Computed values

1. CrVBr$_{3}$Cl$_{3}$, sheet: DFT (PBEsol) (remark: doubtful: the cell and its end members may not have kept one structure) energy of mixing from VCrCl6 and VCrBr6 as such sheets 1.395 meV/atom